Computed values

Ca4Pd3Zn (Pmm2, orthorhombic), on the lattice of Ca4Cu3Zn by PBEsol → density of states within about 0.2 eV of the Fermi level 0.474 states/eV per atom
Ti3Rh2Cu2Al (Pmm2, orthorhombic), +2.4% biaxial strain in the (001) plane by r2SCAN → density of states within about 0.2 eV of the Fermi level 0.858 states/eV per atom, energy relative to the unstrained cell 4.309 meV/atom, mean in-plane stress, positive in tension 2.095 GPa